Formula; Symmetry; Case; Method; Remark; Result
W4Mo; C2/m; Mn substituting for W (next to 8 W), 1 in 28; DFT (PBEsol); -; "density of states within about 0.4 eV of the Fermi level 0.564 states/eV per atom; spin polarisation near the Fermi level 8.69 %; net spin moment of the cell 1.761 μB; largest spin moment on one atom 1.865 μB"
cubic LiGa; Fd-3m; Ga_Li⁰, 32-atom simulation cell; DFT-LDA; -; density of states within about 0.4 eV of the Fermi level 0.203 states/eV per atom
monoclinic Ga4Se3Te3; Cm; -; PBE+D3; -; density of states within about 0.4 eV of the Fermi level 0.252 states/eV per atom
tetragonal CrTiN2; P4/mmm; -; r2SCAN meta-GGA; -; "density of states within about 0.4 eV of the Fermi level 0.309 states/eV per atom; spin polarisation near the Fermi level -14.21 %; largest spin moment on one atom 2.703 μB"
rhombohedral P; -; -; DFT-LDA; -; density of states within about 0.4 eV of the Fermi level 0.186 states/eV per atom
ThNiIn; P-62m; Pt substituting for Ni (next to 3 In and 6 Th), 16.7% Pt; rVV10; -; density of states within about 0.4 eV of the Fermi level 0.635 states/eV per atom
monoclinic Pt2SSe3; Pm; In_Pt (next to 2 S and 4 Se), 25% In substitution; PBE+D3(BJ); -; density of states within about 0.4 eV of the Fermi level 0.261 states/eV per atom
monoclinic NiCu2Au; P2/m; Li_Au, 25% Li substitution; r2SCAN meta-GGA; -; density of states within about 0.4 eV of the Fermi level 0.587 states/eV per atom
TaInSe2; P3m1; -; DFT (PBEsol); -; density of states within about 0.4 eV of the Fermi level 0.409 states/eV per atom
monoclinic CoNi3Si4; Pm; Al_Si (site 3 of 4), 1 out of 16; DFT (PBEsol); -; density of states within about 0.4 eV of the Fermi level 0.294 states/eV per atom
trigonal Hf2TiSe4Te2; P3m1; Br_Te (next to 3 Hf), 25% Br substitution; PBE+D3(BJ); doubtful; density of states within about 0.4 eV of the Fermi level 0.320 states/eV per atom
FePtNi6; Fm-3m; -; r2SCAN meta-GGA; -; "density of states within about 0.4 eV of the Fermi level 0.819 states/eV per atom; spin polarisation near the Fermi level -62.01 %; largest spin moment on one atom 3.272 μB"
tetragonal HfAgGa2; P4/mmm; -; LAK; -; density of states within about 0.4 eV of the Fermi level 0.310 states/eV per atom
hexagonal ScIrAs; P-62m; -; r2SCAN+rVV10; -; density of states within about 0.4 eV of the Fermi level 0.461 states/eV per atom
CoNi4Si10; Immm; -; r2SCAN meta-GGA; -; density of states within about 0.4 eV of the Fermi level 0.182 states/eV per atom
rhombohedral FePtSi4; R-3m; V_Si⁰ (3-fold site), 24-atom simulation cell; DFT (PBEsol); -; density of states within about 0.4 eV of the Fermi level 0.474 states/eV per atom
rhombohedral AuCuSn2; R3; -; r2SCAN meta-GGA; -; density of states within about 0.4 eV of the Fermi level 0.330 states/eV per atom
ThCr2Si2-type BaZn2P2; -; Ga_Zn, 25% Ga substitution; r2SCAN meta-GGA; -; density of states within about 0.4 eV of the Fermi level 0.216 states/eV per atom
orthorhombic TiRuO4; Cmmm; N_O (next to 2 Ru and 1 Ti), 25% N substitution; r2SCAN meta-GGA; -; density of states within about 0.4 eV of the Fermi level 0.237 states/eV per atom
NbMoS4; P-6m2; -; WC; doubtful: the average over energy may be far from the value at the Fermi level itself, and can even change the other way; density of states within about 0.4 eV of the Fermi level 0.369 states/eV per atom
TaMoSe4; -; neutral Se vacancy (next to 2 Mo and 1 Ta) in a sheet, 36-atom cell; r2SCAN meta-GGA; doubtful; density of states within about 0.4 eV of the Fermi level 0.402 states/eV per atom
AgAl; R-3m; neutral Ag-on-Al antisite, 32-atom cell; r2SCAN+D4; -; density of states within about 0.4 eV of the Fermi level 0.296 states/eV per atom
monoclinic PtPdGeSi; Pm; Ga_Ge (site 2 of 2), 25% Ga substitution; r2SCAN meta-GGA; -; density of states within about 0.4 eV of the Fermi level 0.241 states/eV per atom
A15 Cr3Pt; Pm-3n; neutral Cr-on-Pt antisite, 32-atom cell; r2SCAN meta-GGA; doubtful; "density of states within about 0.4 eV of the Fermi level 0.975 states/eV per atom; spin polarisation near the Fermi level -4.82 %; net spin moment of the cell 3.531 μB; largest spin moment on one atom 1.703 μB"
hexagonal Li3Ag; P6_3/mmc; -; r2SCAN meta-GGA; -; density of states within about 0.4 eV of the Fermi level 0.339 states/eV per atom
C1b MnAuSb; -; Fe_Mn, 1 out of 8; DFT (PBEsol); not the ground state; "density of states within about 0.4 eV of the Fermi level 0.609 states/eV per atom; spin polarisation near the Fermi level -49.44 %; net spin moment of the cell 35.31 μB; largest spin moment on one atom 4.138 μB"
trigonal CoPtNi; P3m1; Co_Ni⁰, 27-atom simulation cell; r2SCAN meta-GGA; -; "density of states within about 0.4 eV of the Fermi level 0.981 states/eV per atom; spin polarisation near the Fermi level -66.20 %; net spin moment of the cell 28.27 μB; largest spin moment on one atom 2.166 μB"
BaSrHf2Se12; -; 2D sheet; DFT (PBEsol); doubtful; density of states within about 0.4 eV of the Fermi level 0.337 states/eV per atom
trigonal HfTaTe4; P-3m1; V_Ta⁰, 24-atom simulation cell; r2SCAN+D3(BJ); -; density of states within about 0.4 eV of the Fermi level 0.401 states/eV per atom
tetragonal Fe2CoZn; P4/mmm; -; revPBE; -; "density of states within about 0.4 eV of the Fermi level 0.652 states/eV per atom; spin polarisation near the Fermi level -63.33 %; largest spin moment on one atom 2.655 μB"
orthorhombic Ta3Al5; Pmmm; V_Al⁰ (site 2 of 4), 32-atom simulation cell; DFT (PBE); -; density of states within about 0.4 eV of the Fermi level 0.478 states/eV per atom
monoclinic HfTi3AuZn; Cm; -; optB88-vdW; -; density of states within about 0.4 eV of the Fermi level 0.764 states/eV per atom